Computed values

Formula  Space group  Case  Theory  Result
Cu$_{2}$InGaTe$_{4}$  I-42m  -  r2SCAN+rVV10  rms displacement at 298 K (Te, c) 0.103 Å; rms displacement at 298 K (Te, perpendicular to c) 0.107 Å
La$_{3}$SiN$_{4}$F  Pnma  -  r2SCAN meta-GGA  rms displacement along one axis at 298 K (La) 0.072 Å; rms displacement along one axis at 298 K (Si) 0.060 Å; rms displacement along one axis at 298 K (N) 0.087 Å; rms displacement along one axis at 298 K (F) 0.112 Å
As2Se3  P-1  -  r2SCAN with spin–orbit coupling  undoped conductivity over relaxation time (best conducting, 900 K) 0.0018 ×10¹⁸ per Ω m s; undoped conductivity over relaxation time (second, 900 K) 0.0011 ×10¹⁸ per Ω m s; undoped conductivity over relaxation time (third, 900 K) 0.00066 ×10¹⁸ per Ω m s
Sr$_{2}$Ca$_{2}$Mg  I4/mmm  -  r2SCAN meta-GGA  resistivity at 300 K (a) 22 μΩ cm; resistivity at 300 K (c) 23 μΩ cm
RbH3P2O6  P-1  at 300 K  r2SCAN meta-GGA  median free path (heat carriers) 2.8 nm; median speed (heat carriers) 1.7 km/s; median lifetime (heat carriers) 1.9 ps
CrSnO$_{4}$  P2$_{1}$/c  -  r2SCAN+U and HSE06  highest polar longitudinal frequency 807 cm-1
Cu$_{4}$HfS$_{4}$  I-42m  -  r2SCAN meta-GGA  static dielectric constant 9.0
EuFeTeO$_{6}$  P-31c  T/K = 600  r2SCAN+U  frequency below which heat is carried in 100 nm grains (50%) 74 cm-1; frequency below which heat is carried in 100 nm grains (90%) 297 cm-1
TaSbO$_{5}$  C2/c  -  r2SCAN meta-GGA  isochoric specific heat at 298 K 0.332 J/(g K)
Cu$_{2}$GaAlS$_{4}$  I-42m  -  r2SCAN meta-GGA  rms displacement at 298 K (S, c) 0.085 Å; rms displacement at 298 K (S, perpendicular to c) 0.088 Å
Na$_{2}$Mg$_{2}$AsP  P4mm  T/K = 300  r2SCAN meta-GGA  frequency below which heat is carried (50%) 54 cm-1; frequency below which heat is carried (90%) 269 cm-1
ZrTi2O6  Cm  -  r2SCAN meta-GGA  mean on site force constant (Zr) 258 N/m; mean on site force constant (Ti) 390 N/m; mean on site force constant (O) 222 N/m